{"formula": "Y2TiO3(O2)2", "sg": "P212121", "xc": "r²SCAN+rVV10", "magnetic moment [μB per atom]": 0.0}
{"formula": "Pt2Au2IrO5", "sg": "Pmn21", "xc": "r2SCAN", "remark": "the magnetic order is undecided", "magnetic moment [μB per atom]": 0.0}
{"formula": "Mo3Bi", "sg": "Pm-3n", "xc": "r²SCAN+rVV10", "magnetic moment [μB per atom]": 0.0}
{"formula": "Ba3Y8ZnO16", "sg": "P-4m2", "xc": "r2SCAN", "magnetic moment [μB per atom]": 0.0}
{"formula": "InZr3N5", "sg": "Cmcm", "xc": "r2SCAN", "magnetic moment [μB per atom]": 0.0}
{"formula": "Fe4GaS8", "sg": "F-43m", "xc": "PBEsol", "magnetic moment [μB per atom]": 0.0}
{"formula": "TiSiOF6", "sg": "P21/c", "xc": "r²SCAN+rVV10", "magnetic moment [μB per atom]": 0.0}
{"formula": "Nb4Ge3", "sg": "Pnma", "xc": "r2SCAN", "magnetic moment [μB per atom]": 0.0}
{"formula": "AcInSeS", "sg": "I-4m2", "xc": "optB86b-vdW", "magnetic moment [μB per atom]": 0.0}
{"formula": "InMoO3", "sg": "R3c", "xc": "r2SCAN", "magnetic moment [μB per atom]": 0.0}
{"formula": "Mn3IrBe", "sg": "P4mm", "xc": "r2SCAN", "magnetic moment [μB per atom]": 0.0}
{"formula": "YBi2SbTe6", "sg": "P2/m", "xc": "r²SCAN+rVV10", "magnetic moment [μB per atom]": 0.0}
{"formula": "La3Hf4N3", "sg": "P21/m", "xc": "r2SCAN", "remark": "the magnetic order is undecided", "magnetic moment [μB per atom]": 0.0}
{"formula": "Sn3Te2S10", "sg": "P-1", "xc": "r²SCAN+rVV10", "magnetic moment [μB per atom]": 0.0}
{"formula": "MoMn2As2", "sg": "C2/m", "xc": "r²SCAN+rVV10", "remark": "the magnetic order is undecided", "magnetic moment [μB per atom]": 0.0}
{"formula": "AlMo3N5", "sg": "C2/m", "xc": "r2SCAN", "remark": "the magnetic order is undecided", "magnetic moment [μB per atom]": 0.0}
{"formula": "Li6Ir2O7", "sg": "C2/m", "xc": "r2SCAN", "magnetic moment [μB per atom]": 0.0}
{"formula": "SrGeO2", "sg": "Cc", "xc": "r2SCAN", "magnetic moment [μB per atom]": 0.0}
{"formula": "MnScN2", "sg": "P21/c", "xc": "HSE06", "magnetic moment [μB per atom]": 0.0}
{"formula": "Lu2MnO3(CN2)", "sg": "P-6m2", "xc": "r²SCAN+rVV10", "magnetic moment [μB per atom]": 0.0}
{"formula": "NaCl-type chromium(II) selenide", "xc": "r2SCAN", "magnetic moment [μB per atom]": 0.0}
{"formula": "GaVO3", "sg": "Pna21", "xc": "r²SCAN+U", "magnetic moment [μB per atom]": 0.0}
{"formula": "Mn2Fe5Be6", "sg": "R-3m", "xc": "PBEsol", "magnetic moment [μB per atom]": 0.0}
{"formula": "FeAsTe", "sg": "P21/c", "xc": "PBEsol", "magnetic moment [μB per atom]": 0.0}